## α-quartz SiO2 [P3221], Ge on Si's site next to interstitial O, charge -1, spin 1/2, about C1 symmetry, nucleus: O with 2 Si at 1.59 to 1.62 Å, 4.49 Å from the atom with the most spin
r²SCAN on HSE06 geometries results
remark: in a test radical the isotropic part was over 25% off the all-electron value
isotropic hyperfine parameter a for ¹⁷O: -10.7 MHz
electron–nuclear dipolar coupling constant T for ¹⁷O (A∥ = A_iso + 2T): -2.92 MHz

## baddeleyite-type HfO2, chromium substituting for hafnium, charge +1, spin 1/2, about C1 symmetry, nucleus: O with 1 Cr at 2.07 Å and 3 Hf at 2.17 to 2.29 Å, 2.07 Å from the atom with the most spin
r²SCAN on HSE06 geometries results
remark: in a test radical the isotropic part was over 25% off the all-electron value
isotropic hyperfine parameter a for ¹⁷O: -1.37 MHz
electron–nuclear dipolar coupling constant T for ¹⁷O (A∥ = A_iso + 2T): 3.11 MHz